With DFT (PBEsol), we obtain for RuCuZn2 (space group P4/mmm, #123) an elastic modulus C13 of 162.9 GPa, an elastic modulus C33 of 209.5 GPa, an elastic modulus C44 of 128.5 GPa, a direction-averaged ωp of 4.871 eV, an unscreened plasma energy in the basal plane of 5.132 eV and a Drude plasma energy ħω_p along the c axis of 4.303 eV.
With DFT (PBEsol), we obtain for TaRh2Ru (space group P4/mmm, #123) an elastic modulus C13 of 215.8 GPa, an elastic modulus C33 of 463.9 GPa, an elastic modulus C44 of 211.8 GPa, a direction-averaged ωp of 6.161 eV, an unscreened plasma energy in the basal plane of 5.886 eV and a Drude plasma energy ħω_p along the c axis of 6.678 eV.
With DFT (PBEsol), we obtain for MnFe2Co3 (space group P4/mmm, #123) an elastic modulus C13 of 155.4 GPa, an elastic modulus C33 of 321.6 GPa, an elastic modulus C44 of 145.2 GPa, a maximum local spin moment of 2.999 μB, a Poisson's ratio νH in the Hill approximation of 0.267 and a longitudinal sound speed in the polycrystalline material of 6.574 km/s.
Calculations on Pd2AgAl (space group P4/mmm, #123) with hybrid DFT (HSE06) yield an elastic modulus C13 of 116.0 GPa, an elastic modulus C33 of 165.7 GPa, an elastic modulus C44 of 70.02 GPa, a Poisson's ratio νH in the Hill approximation of 0.338, a longitudinal sound speed in the polycrystalline material of 4.588 km/s and an isotropic aggregate VS of 2.272 km/s.
With DFT (PBEsol), we obtain for ordered Sc0.2In0.8N (space group I4/m, #87) an elastic modulus C13 of 129.8 GPa, an elastic modulus C33 of 281.9 GPa, an elastic modulus C44 of 125.4 GPa, a Poisson's ratio νH in the Hill approximation of 0.263, a longitudinal sound speed in the polycrystalline material of 6.453 km/s and an isotropic aggregate VS of 3.657 km/s.
Calculations on BeZn2S3 (space group R3m, #160) with DFT (PBEsol) yield an elastic modulus C13 of 47.72 GPa, an elastic modulus C33 of 172.0 GPa, an elastic modulus C44 of 34.13 GPa, a Poisson's ratio νH in the Hill approximation of 0.295, a longitudinal sound speed in the polycrystalline material of 6.049 km/s and an isotropic aggregate VS of 3.263 km/s.
Calculations on Y2LiSn (space group P4/mmm, #123) with DFT (PBEsol) yield an elastic modulus C13 of 41.77 GPa, an elastic modulus C33 of 83.23 GPa, an elastic modulus C44 of 45.96 GPa, a direction-averaged ωp of 3.292 eV, an unscreened plasma energy in the basal plane of 3.507 eV and a Drude plasma energy ħω_p along the c axis of 2.814 eV.
Calculations on Mg2CdZnTe4 (space group I-42m) with hybrid DFT (HSE06) yield an elastic modulus C13 of 33.17 GPa, an elastic modulus C33 of 53.07 GPa, an elastic modulus C44 of 21.17 GPa, a Poisson's ratio νH in the Hill approximation of 0.325, a longitudinal sound speed in the polycrystalline material of 3.623 km/s and an isotropic aggregate VS of 1.843 km/s.
Calculations on HfNbC2 (space group R3m, #160) with DFT (PBEsol) yield an elastic modulus C13 of 142.1 GPa, an elastic modulus C33 of 606.2 GPa, an elastic modulus C44 of 90.42 GPa, a Poisson's ratio νH in the Hill approximation of 0.282, a longitudinal sound speed in the polycrystalline material of 6.582 km/s and an isotropic aggregate VS of 3.624 km/s.
With DFT (PBEsol), we obtain for Zn5Se2Te3 (space group R3m) an elastic modulus C13 of 32.32 GPa, an elastic modulus C33 of 101.3 GPa, an elastic modulus C44 of 22.08 GPa, a Poisson's ratio νH in the Hill approximation of 0.300, a longitudinal sound speed in the polycrystalline material of 3.979 km/s and an isotropic aggregate VS of 2.126 km/s.
With DFT (PBEsol), we obtain for ZrVRu2 (space group P4/mmm, #123) an elastic modulus C13 of 214.3 GPa, an elastic modulus C33 of 240.6 GPa, an elastic modulus C44 of 64.29 GPa, an orientationally averaged ρλ figure of merit of 8.792 10⁻¹⁶ Ω m², an in-plane ρ0 × λ (⊥ c) of 9.731 10⁻¹⁶ Ω m² and a ρ0 × λ (∥ c) of 7.369 10⁻¹⁶ Ω m².
With DFT (PBEsol), we obtain for KScIn2Br6 (space group R3, #146) an elastic modulus C13 of 11.75 GPa, an elastic modulus C33 of 11.70 GPa, an elastic modulus C44 of 5.98 GPa, a Poisson's ratio νH in the Hill approximation of 0.397, a longitudinal sound speed in the polycrystalline material of 2.178 km/s and an isotropic aggregate VS of 0.902 km/s.